## gaseous nPrCHO, name: butanal
binary-encounter-Bethe (BEB) theory on G0W0 levels//ωB97X-D3(BJ) results
remark: not checked against measurements
total ionisation cross section σ_ion for 12 eV electrons: 0.156 Å²
total ionisation cross section σ_ion for 15 eV electrons: 1.06 Å²
total ionisation cross section σ_ion for 20 eV electrons: 3.61 Å²
total ionisation cross section σ_ion for 30 eV electrons: 7.71 Å²
total ionisation cross section σ_ion for 50 eV electrons: 11.3 Å²
total ionisation cross section σ_ion for 70 eV electrons: 12.2 Å²

## tetragonal (P42/nmc) ZrO2 doped with Sr on 3.12% of the cation sites, with compensating vacancies on 1.56% and uncompensated vacancies on 1.56% of the O sites, cell and ions relaxed to zero stress, single Zr31SrO62 SQS cell
r2SCAN+rVV10 results
Bader charge of Sr (average): 1.59 e
Bader charge of Zr (average): 2.65 e
Bader charge of O (average): -1.35 e

## wurtzite GaN with Zn on 8.33% of the cation sites and Zr on 8.33% of the cation sites, (0001) film at 0% biaxial strain, one quasi-random Ga40Zn4Zr4N48 cell, uniform polarization reversal through the layered hexagonal structure
HSE06 on r2SCAN+rVV10 geometries results
computed electronic band gap (at the transition state): 2.75 eV

## gas-phase dissociation Fe(cod)⁺ → Fe + cod⁺, cod: 1,5-cyclooctadiene
ωB97M-V//ωB97X-D3(BJ) results
remark: not checked against measurements
dissociation energy at 0 K: 4.06 eV

## ZrSiO4 (I41/amd), N-on-O substitution, charge +2, spin 1/2, about C1 symmetry, nucleus: Si with 4 O at 1.60 to 1.78 Å, 2.58 Å from the atom with the most spin
hybrid DFT (HSE06) results
remark: a lower, rearranged state exists
∫(ρ↑ − ρ↓) dV over the atom's Voronoi cell: 0.011 electrons
spin-up minus spin-down s occupation in the atom's PAW sphere: 0.003 electrons
p-orbital spin population in the atom's PAW sphere: 0.008 electrons
d-orbital spin population in the atom's PAW sphere: 0.003 electrons

## baddeleyite (ZrO2), complex of a Sr-on-Zr substitution and a Si-on-Zr substitution, defect charge of -2
DFT (r2SCAN) results
Bader charge of one O atom 4.0 Å from the defect center: -1.35 e
Bader charge of one O atom 4.1 Å from the defect center: -1.31 e
Bader charge of one O atom 4.5 Å from the defect center: -1.34 e
Bader charge of one Zr atom 4.6 Å from the defect center: 2.63 e
Bader charge of one Zr atom 4.7 Å from the defect center: 2.65 e

## gas-phase ligand-exchange reaction RhCl3 + SiH3N(CH3)2 → Rh(N(CH3)2)Cl2 + SiH3Cl
ωB97X-D3(BJ) results
bond distance d(Si–N) (reactant 2, reacting bond): 1.72 Å
MBO of the reacting Si–N bond in reactant 2: 1.11
Hirshfeld atomic charge q(Si) in the second reactant: 0.34 e

## free-standing SnO2 in the rutile structure (P42/mnm, (101) slab, thickness = 2 cation layers), uncovered surfaces
r2SCAN+rVV10 results
remark: not checked against measurements
effective CN in cation plane 1, numbered from the surface inward and averaged over both faces: 4.8